According to DFT (LDA), L12 GeNi3 (biaxially strained by -1.5% in the (111) plane) has a Fermi velocity averaged over the Fermi surface of 1.528 10⁵ m/s, a ΔE vs. the undeformed cell of 6.962 meV per atom and an average in-plane stress (tensile positive) of -7.768 GPa.